When the substitutional Al-P pair (both on Ru sites) in hexagonal Ru (P6<sub>3</sub>/mmc, #194) (96-site supercell, 3.81 Å apart, on lattice sites 3.79 Å apart, sharing 4 host neighbours) is calculated with DFT-r2SCAN, the closest P-Ru contact is 2.62 angstrom and the off-centre shift of phosphorus relative to its lattice site is 0.01 angstrom.